Calculated properties

Q: What does PET-MAD-S 1.6 (machine-learned potential) give for MoN$_{2}$ in P$\bar{6}$m2 (at 10 GPa)?
A: The direction-averaged lattice contribution to the thermal conductivity at 300 K is 231.8 W/(m K), the κ$_{L}$ perpendicular to c at 300 K is 227.3 W/(m K), the κ$_{ph}$ ∥ c at 300 K is 240.9 W/(m K) and the isotopically pure lattice thermal conductivity κ$_{pure}$ at 300 K, averaged over x, y and z is 329.4 W/(m K).